Calculated properties

Formula; Case; Functional; Remark; Surface stress f_xx (x along the 5.18 Å cell edge, tensile > 0) [N/m]; Surface stress σ_s perpendicular to the 5.18 Å cell vector (negative if compressive) [N/m]; Surface shear stress magnitude along the 5.18 Å cell vector [N/m]
free-standing (100) slab of monoclinic (P21/c) HfO2 with 8 cation layers; bare surfaces; r²SCAN+rVV10; not checked against measurements; 0.78; -0.32; 0.01
unsupported (100) nanosheet comprising 10 cationic layers of t-Hf0.5Zr0.5O2 (P42/nmc); pristine surface, alternating planes of hafnium and zirconium, indexed using lattice parameters 3.6, 3.6 and 5.2 Å; r²SCAN+rVV10; "not checked against measurements; it may have no barrier to the lower form; only metastable"; 1.92; 8.64; 0.16